First-principles data

## HfNi4Pt (space group F-43m)
r²SCAN results
mean density of states in a window of roughly ±0.4 eV centred on EF: 1.012 states/eV per atom

## InIrO6Sr2 (space group C2/m)
r²SCAN results
mean density of states in a window of roughly ±0.4 eV centred on EF: 0.333 states/eV per atom
spin polarization ratio near the Fermi energy: -90.65 %
max. atomic spin moment ms: 0.971 μ_B

## BaGa3Ir2 (space group Cmcm)
PBEsol results
mean density of states in a window of roughly ±0.4 eV centred on EF: 0.433 states/eV per atom

## CN3Nb8 (space group P-3m1), neutral C antisite on the N site (C_N) (site 2 of 2), 48-site supercell
PBEsol results
mean density of states in a window of roughly ±0.4 eV centred on EF: 0.412 states/eV per atom

## tricopper silicide (space group C2/m)
HSE06 results
mean density of states in a window of roughly ±0.4 eV centred on EF: 0.240 states/eV per atom

## PdSb5Ti10 (space group C2), neutral Sb vacancy defect (Vac_Sb) (next to 10 Ti), 32-site supercell
r²SCAN+SOC results
mean density of states in a window of roughly ±0.4 eV centred on EF: 0.992 states/eV per atom

## B2 iron monosilicide
PBEsol results
mean density of states in a window of roughly ±0.4 eV centred on EF: 0.498 states/eV per atom

## CeCuGe (space group P63/mmc), neutral Ce vacancy defect (Vac_Ce), 24-site supercell
PBEsol+SOC results
mean density of states in a window of roughly ±0.4 eV centred on EF: 2.617 states/eV per atom
total spin moment per cell: 3.684 μ_B
max. atomic spin moment ms: 0.537 μ_B
max. abs. orbital moment on a single atom: 0.525 μ_B

## GeHfMo (space group Pnma)
r²SCAN results
mean density of states in a window of roughly ±0.4 eV centred on EF: 0.415 states/eV per atom

## C2N2NbZr3 (space group R-3m)
vdW-DF2 results
mean density of states in a window of roughly ±0.4 eV centred on EF: 0.323 states/eV per atom

## AgCu2GaS4 (space group I-42m), S-site Cl (Cl_S), 1 out of 16
r²SCAN+D3(BJ)-ATM results
mean density of states in a window of roughly ±0.4 eV centred on EF: 0.589 states/eV per atom

## V2AlC MAX phase (space group P63/mmc)
r²SCAN+D3(BJ) results
mean density of states in a window of roughly ±0.4 eV centred on EF: 0.510 states/eV per atom